Q: What does HSE06-D3(BJ)//r2SCAN+rVV10 give for the etch step (*N)2Si(OH)2 + H2O(g) + H2O(g) → (*N)Si(OH)3 + *NH + H2O(g) (H2O breaking the Si-N back bond, with a second H2O as the proton's relay; once the site has reacted with 1 H2O) on β-Si3N4(10-10) with 4.5 NH2 and 4.5 NH per nm² (1.32 nm² cell)?
A: The computed Eg of the thin slab before reaction, surface states included is 4.92 eV, the vacuum-aligned HOMO level of the starting slab is -5.86 eV, the vacuum-aligned LUMO level of the starting slab is -0.94 eV, the computed Eg of the thin slab at the TS, surface states included is 4.58 eV, the computed post-step slab gap (thin slab, incl. surface states, free of gaseous products) is 4.75 eV and the highest occupied energy level of the slab relative to vacuum after the reaction step and removal of any gaseous product is -5.63 eV.

Task: estimate the dielectric-dependent r2SCAN hybrid on r2SCAN geometries result for magnesium on the gallium sublattice at the Sb-core 30° Shockley partial dislocation in GaSb [F-43m] (Burgers vector 1/6⟨112⟩, line along ⟨110⟩, glide plane (111), core structure: glide set, with its core atoms paired along the line, one defect per 17.3 Å of line) (remark: the same calculation in r2SCAN missed its lab check in Si; includes the potential of a charged line, which depends on the cell; an electronic state is unsure).
Answer: defect–dislocation interaction energy at defect charge q = -1, with attraction counted as positive 0.48 eV

Q: What does RPBE on r2SCAN geometries give for Na migration by the vacancy mechanism in Ti2AlC [P63/mmc] (on Al's site, paired with a vacancy of Al) (remark: not checked against measurements; a structure wasn't relaxed in its final electronic state; activation energies built on it missed their lab check)?
A: The Em in the (001) plane is 0.77 eV and the highest transition-state energy among the impurity hops, referenced to the ground-state impurity–vacancy complex is 0.38 eV.

Task: estimate the DFT (r2SCAN) result for the V_Nb–P complex in NbAl3 [I4/mmm] (remark: not checked against measurements).
Answer: common logarithm of the vacancy content per matrix atom that puts half of the P in P–vacancy complexes at 100 °C -50.7, common logarithm of the vacancy content per matrix atom that puts half of the P in P–vacancy complexes at 400 °C -28.2 and common logarithm of the vacancy content per matrix atom that puts half of the P in P–vacancy complexes at 800 °C -17.8

Q: What does hybrid DFT (HSE06) give for S on C's site next to Ti on Si's site in 4H-SiC [P63mc] (in its lowest form at each charge) (remark: not checked against measurements)?
A: The (+1/0) thermodynamic transition level above the valence band edge is 2.72 eV, the pressure coefficient of ε(+1/0) − EV is 5 meV/GPa and the pressure derivative of the (+1/0) level depth below the conduction-band minimum is -3 meV/GPa.

Task: estimate the LAK ΔSCF on r2SCAN geometries result for an O atom (of a hydroxyl; neighbours Ga at 1.89 Å (which has 4 O), Ga at 1.92 Å (4 O); H at 0.982 Å; 0.98 Å from the defect) at interstitial H (charge +1; as a hydroxyl; nearest metals Ga at 2.4 Å, Ga at 2.5 Å, Ga at 2.6 Å, Zn at 2.9 Å and Zn at 3.1 Å) in amorphous ternary oxide containing gallium and zinc in a mole ratio of 1 to 1 (remark: a learned potential made the glass; includes a lasting rearrangement of the glass; without the cell's charged background, about 0.2 eV higher per unit of positive charge).
Answer: XPS chemical shift ΔEb of the O 1s level relative to its mean in the defect-free film 2.01 eV

Task: estimate the r2SCAN on PBEsol geometries result for randomly placed Pt atoms on W sites in W [Im-3m] (3.0 per 100 lattice sites).
Answer: g(EF), electronic density of states per atom at the Fermi level 0.48 states/(eV atom)

Q: What does HSE06 on r2SCAN+rVV10 geometries give for O-deficient, Ca-doped monoclinic Hf0.75Zr0.25O2 (P21/c), 3.12% of cation sites holding Ca and 1.56% of O sites empty for charge neutrality (stress-free, Hf23Zr8CaO63 SQS supercell, one configuration) (remark: not checked against measurements)?
A: The top of the occupied states relative to that of the polar Pca2_1 phase, anion-aligned is 0.03 eV and the conduction band minimum relative to that of the polar Pca21 phase (aligned at the anions) is 0.24 eV.

Q: What does HSE06 ΔSCF give for an N atom (bonded to 2 Al at 1.88 to 1.97 Å, 1 Si at 1.93 Å and 1 Ga at 2.12 Å; 3.3 Å from the defect's centre; 0.4 Å into the Al0.25Ga0.75N from the interface at the N face (000-1) of Al0.25Ga0.75N) at an N vacancy (charge +1; 3.3 Å into the Al0.25Ga0.75N from the interface at the N face (000-1) of Al0.25Ga0.75N) in a stack of Si3N4 on the polar faces of Al0.25Ga0.75N (remark: atoms' shifts narrowly missed their lab check; one small model of the interface)?
A: The N 1s binding energy minus its average over interior sites of the Al0.25Ga0.75N without the defect is 1.04 eV.

Task: estimate the PBEsol ΔSCF on r2SCAN geometries result for N on O's site next to Si on Y's site in cubic Y2O3 [Ia-3] (charge -2, on the Y site with 6 O at 2.25 to 2.33 Å, atom: Si with 1 N at 1.72 Å, 2 O at 1.73 to 1.75 Å and 3 Y at 2.88 to 3.00 Å, part of the defect) (remark: such values missed their lab check; the frozen core may make Si's shifts 10 to 20% too large).
Answer: Si 2p BE shift referenced to the silicon-on-yttrium defect with charge +1 -2.64 eV

Q: What does PBEsol on HSE06 geometries give for Mg on Zr's site next to N on O's site in monoclinic ZrO2 [P21/c] (charge 0, spin 1/2, on the O site with 3 Zr at a mean 2.09 Å, about C1 symmetry, nucleus: Mg with 6 O at 2.01 to 2.30 Å and 1 N at 2.39 Å, part of the defect, 2.39 Å from the atom with the most spin) (remark: the isotropic part lacks core polarization)?
A: The ²⁵Mg isotropic hyperfine coupling constant is 1.26 MHz and the b(²⁵Mg) = (A∥ − a)/2 is -0.24 MHz.

Task: estimate the DFT (r2SCAN) result for an SnS-type monolayer of PbGeSSe (Ge and S above, Pb and Se below) (uniform polarization reversal at fixed lattice) (remark: not checked against measurements).
Answer: E_barrier (polarization switching) 402.53 meV per 4-atom cell